- low-density a-InGaZnO₄ (ρ = 5.24 g/cm³), O atom (bonded to 1 In, 1 Ga and 1 Zn at 1.81 to 2.13 Å), defect-free, melt-quenched sample 2: r²SCAN (remark: such values missed their lab check; a learned potential made the glass) quadrupole coupling C_Q of ¹⁷O 6.07 MHz, field-gradient asymmetry η 0.04